DFT results

When a neutral interstitial N atom in CaZn4Al2 (space group I4/mmm) (calculated in a cell of 28 atoms) is calculated with MS-PBEl, the density of states within about 0.4 eV of the Fermi level is 0.326 states/eV per atom. We ran HSE06 on the neutral P vacancy (site 2 of 6) in In3GaAl2P6 (space group Cm) (pure-element reservoirs, 36-atom supercell) (remark: doubtful: it includes the strain energy of another functional's geometry) and found that its defect formation energy is 3.66 eV. When a neutral Os-on-Sb antisite in NbOsSb (space group F-43m) (pure-element reservoirs, 24-atom supercell) is calculated with HSE06 (remark: doubtful: it includes the strain energy of another functional's geometry), the defect formation energy is 4.47 eV. We ran LDA on a (100)-oriented ε-Ag3Sn surface (space group Pmmn) (t_film = 4.8 Å) (remark: doubtful: it includes the strain energy of another functional's geometry) and found that its surface energy is 0.97 J/m2. When a (11-20)-oriented In3AlSb4 surface (space group P3m1) (t_film = 6.8 Å) is calculated with PBEsol, the electron affinity is 4.38 eV. When a (110)-oriented In2TeS surface (space group Pmn21) (t_film = 6.3 Å) is calculated with r2SCAN, the surface energy is 0.14 J/m2. We ran r²SCAN+D3(BJ) on a neutral S-on-N antisite (site 2 of 3) in VS2N3Br2 (space group P-1) (calculated in a cell of 32 atoms) and found that its net spin moment of the cell is 1 μB. We ran r2SCAN on a (101)-oriented Cs2TeCl4Br2 surface (space group I4/mmm) (t_film = 12.2 Å) and found that its electron affinity is 3.48 eV. We ran HISS on BiGaO3 (space group R-3) and found that its calculated smallest direct gap is 4.877 eV. We ran HSE03 on Mg-site Li in Sr2MgIr4Ge3 (space group P-4m2) (substituted fraction x = 1/4) and found that its density of states within about 0.4 eV of the Fermi level is 0.306 states/eV per atom. When a neutral Mo-on-W antisite (site 1 of 2) in NbW4MoC6 (space group P-6m2) (calculated in a cell of 48 atoms) is calculated with r2SCAN, the density of states within about 0.4 eV of the Fermi level is 0.266 states/eV per atom. We ran r2SCAN on TiTaNb2N4 (space group P4mm) and found that its lattice constant a is 3.059 Å, its lattice constant c is 8.924 Å, its density is 9.360 g/cm³, its mean distance to the nearest neighbour is 2.163 Å and its shortest distance between two atoms is 2.144 Å. When a (100)-oriented TaAlB surface (space group Cmcm) (t_film = 6.6 Å) is calculated with PET-OMat-S (machine-learned potential), the surface energy is 2.69 J/m2. When a (001)-oriented Au2Al surface (space group Pnma) (t_film = 4.4 Å) is calculated with r2SCAN, the work function is 4.77 eV. We ran optB88-vdW on Zr4Ti7VMo4 (space group C2/m) (well-separated dopants) (remark: doubtful: the cells may differ in a second way, such as a distortion that only some of them made, so their differences needn't come from the stated change) and found that its density of states within about 0.4 eV of the Fermi level is 1.375 states/eV per atom. When a (100)-oriented MgCoZn12 surface (space group C2/m) (t_film = 10.4 Å) is calculated with PBEsol, the work function is 4.25 eV. We ran HISS+SOC on a (100)-oriented Hg2SeTe surface (space group P-4m2) (t_film = 20.2 Å) and found that its calculated band gap is 0.53 eV. We ran CHGNet 0.3.0 (machine-learned potential) on the (001) surface of IrSb2 (space group P21/c) (12.2 Å film) and found that its surface energy is 0.44 J/m2. When a neutral O vacancy (1-fold site) in C2BiO3 (space group C2/m) (36-atom cell, from the pure elements) is calculated with r²SCAN+D3(BJ), the defect formation energy is 3.96 eV. When a neutral As-on-S antisite in Cu3AsS4 (space group P-43m) (pure-element reservoirs, 32-atom supercell) is calculated with r²SCAN+SOC (remark: doubtful: it includes the strain energy of another functional's geometry), the defect formation energy is 1.09 eV. When CsKAs2F8 (space group C2) is calculated with PBEsol+D3(BJ), the volume is 17.7 Å³/atom. When a (100)-oriented SrPdP surface (space group I41md) (t_film = 6.3 Å) is calculated with LDA, the calculated band gap is 0.00 eV. When Cu4Sn3Pb5 (space group P-43m) is calculated with SOGGA, the volume is 23.2 Å³/atom. We ran r2SCAN on Bi2TaNbO8 (space group P2) and found that its onset of strong absorption (10 per μm) is 3.443 eV, its reflectance at 589 nm is 19.99 %, its refractive index at 589 nm is 2.617, its extinction coefficient at 589 nm is 0.000, its refractive index at 193 nm is 2.291 and its extinction coefficient at 193 nm is 1.675. When a (100)-oriented CdHgTe2 surface (space group Pnma) (t_film = 11.6 Å) is calculated with PET-OMAD-S (machine-learned potential), the surface energy is 0.18 J/m2. We ran vdW-DF2 on La3Rh2CuIn3 (space group P-62m) and found that its density of states within about 0.2 eV of the Fermi level is 0.733 states/eV per atom. When a (100)-oriented SrTiNiAs2 surface (space group I-4m2) (t_film = 7.9 Å) is calculated with r2SCAN, the mean distance to the nearest neighbour is 2.546 Å, the distance between the film's outermost nuclei is 8.701 Å and the shortest distance between two atoms is 2.311 Å. We ran PBEsol on Cs2HgSnTe4 (space group I-42m) and found that its energy of formation is -0.58 eV/atom. We ran r²SCAN+SOC on a (010)-oriented Sc3Hf2ZrN6 surface (space group C2/m) (t_film = 4.8 Å) and found that its work function is 2.87 eV. When a (100)-oriented film of SrAu5Zn (around 11 Å in thickness) is calculated with PBEsol, the calculated band gap is 0.00 eV. We ran HSE06 on Ti2Co3Ni4Al5 (space group P4mm) and found that its density of states within about 0.4 eV of the Fermi level is 0.379 states/eV per atom. When CsKTeSe (space group P3m1) is calculated with SevenNet-0 (machine-learned potential), the elastic constant C44 is 6.90 GPa, the Poisson's ratio (Hill average) is 0.273, the longitudinal speed of sound in a polycrystal is 2.269 km/s, the transverse speed of sound in a polycrystal is 1.267 km/s and the elastic Debye temperature is 117.5 K.